{"formula": "ordered CdGeAs0.5P1.5", "sg": "C2", "case": "wavelength: 670, thickness: 2000, diameter: 20, bias: 3, gap: HSE06, bands: semilocal", "xc": "HSE06, with r2SCAN's spin-orbit correction", "computed band gap in the photodiode [eV]": 1.34}
{"formula": "ZnNa2K2As2", "sg": "R-3m", "xc": "HSE06, with r2SCAN's spin-orbit correction", "computed band gap in the photodiode [eV]": 1.23}
{"formula": "SnGaLaSrO6", "sg": "P2_1", "case": "wavelength: 248, thickness: 2000, diameter: 50, bias: 3, gap: HSE06, bands: semilocal, shift: 0.28", "xc": "HSE06, with r2SCAN's spin-orbit correction and a shift set by hand", "remark": "with an input set by hand", "computed band gap in the photodiode [eV]": 4.67}
{"formula": "B-divanadium pentoxide", "case": "wavelength: 248, thickness: 2000, diameter: 80, bias: 5, gap: HSE06, bands: semilocal", "xc": "HSE06, without spin-orbit coupling", "computed band gap in the photodiode [eV]": 2.64}
{"formula": "InSc3O6", "sg": "Ibca", "case": "wavelength: 193, thickness: 1200, diameter: 40, bias: 3, gap: HSE06, bands: semilocal", "xc": "HSE06, with r2SCAN's spin-orbit correction", "computed band gap in the photodiode [eV]": 4.99}
{"formula": "MgSnN2", "sg": "Cmmm", "case": "wavelength: 470, thickness: 500, diameter: 20, bias: 1.2, gap: HSE06, bands: semilocal", "xc": "HSE06, with r2SCAN's spin-orbit correction", "computed band gap in the photodiode [eV]": 1.99}
{"formula": "SrGa2Si2As2", "sg": "R-3m", "case": "wavelength: 850, thickness: 1000, diameter: 20, bias: 1, gap: HSE06, bands: hse06", "xc": "HSE06, with r2SCAN's spin-orbit correction", "computed band gap in the photodiode [eV]": 0.67}
{"formula": "germanous oxide (GeO)", "sg": "P2_12_12_1", "xc": "HSE06, with r2SCAN's spin-orbit correction", "computed band gap in the photodiode [eV]": 1.63}
{"formula": "AlZnAuLi3As3", "sg": "C222_1", "case": "wavelength: 780, thickness: 2500, diameter: 30, bias: 5, gap: HSE06, bands: semilocal", "xc": "HSE06, with r2SCAN's spin-orbit correction", "computed band gap in the photodiode [eV]": 1.02}
{"formula": "HfOS", "sg": "R3m", "case": "wavelength: 355, thickness: 2000, diameter: 80, bias: 5, gap: HSE06, bands: semilocal", "xc": "HSE06, with r2SCAN's spin-orbit correction", "computed band gap in the photodiode [eV]": 2.79}
{"formula": "Ga7GeAs3S4", "sg": "Pm", "case": "wavelength: 530, thickness: 600, diameter: 10, bias: 0.5, gap: HSE06, bands: semilocal", "xc": "HSE06, with r2SCAN's spin-orbit correction", "computed band gap in the photodiode [eV]": 1.41}
{"formula": "BiSbSeS3", "sg": "C2/m", "case": "wavelength: 530, thickness: 500, diameter: 5, bias: 0, gap: HSE06, bands: semilocal", "xc": "HSE06, with r2SCAN's spin-orbit correction", "computed band gap in the photodiode [eV]": 1.34}
{"formula": "titanium nitride bromide (TiNBr)", "sg": "P4/nmm", "case": "wavelength: 850, thickness: 1500, diameter: 30, bias: 3, gap: HSE06, bands: hse06", "xc": "HSE06, with r2SCAN's spin-orbit correction", "computed band gap in the photodiode [eV]": 1.42}
{"formula": "Al10MgCa4C10", "sg": "C2/m", "case": "wavelength: 405, thickness: 400, diameter: 20, bias: 0.8, gap: HSE06, bands: semilocal, shift: 0.094", "xc": "HSE06, with a shift set by hand", "remark": "with an input set by hand", "computed band gap in the photodiode [eV]": 1.90}
{"formula": "Mg2TlSbO6", "sg": "R3", "case": "wavelength: 266, thickness: 1000, diameter: 30, bias: 2, gap: HSE06, bands: semilocal", "xc": "HSE06, with r2SCAN's spin-orbit correction", "computed band gap in the photodiode [eV]": 3.15}
{"formula": "iridium diphosphide (IrP2)", "sg": "Fdd2", "case": "wavelength: 630, thickness: 600, diameter: 10, bias: 0.5, gap: HSE06, bands: semilocal", "xc": "HSE06, with r2SCAN's spin-orbit correction", "computed band gap in the photodiode [eV]": 1.13}
{"formula": "zircon-type yttrium orthoarsenate", "sg": "I4_1/amd", "case": "wavelength: 193, thickness: 1000, diameter: 30, bias: 2, gap: HSE06, bands: semilocal", "xc": "HSE06, with r2SCAN's spin-orbit correction", "computed band gap in the photodiode [eV]": 6.11}
{"formula": "CuBS2", "sg": "R3c", "xc": "HSE06, without spin-orbit coupling", "computed band gap in the photodiode [eV]": 2.29}
{"formula": "Zr3O3N2", "sg": "Cmcm", "xc": "HSE06, with r2SCAN's spin-orbit correction", "computed band gap in the photodiode [eV]": 4.08}
{"formula": "Al4MgCaC4", "sg": "P2/m", "case": "wavelength: 405, thickness: 400, diameter: 20, bias: 0.8, gap: HSE06, bands: semilocal", "xc": "HSE06, without spin-orbit coupling", "computed band gap in the photodiode [eV]": 2.03}
{"formula": "Sr2NaSbS4", "sg": "Cm", "case": "wavelength: 580, thickness: 500, diameter: 5, bias: 0, gap: HSE06, bands: semilocal", "xc": "HSE06, with r2SCAN's spin-orbit correction", "computed band gap in the photodiode [eV]": 1.95}
{"formula": "In3PS3", "sg": "C222_1", "case": "wavelength: 355, thickness: 2000, diameter: 50, bias: 3, gap: HSE06, bands: semilocal", "xc": "HSE06, with r2SCAN's spin-orbit correction", "computed band gap in the photodiode [eV]": 1.97}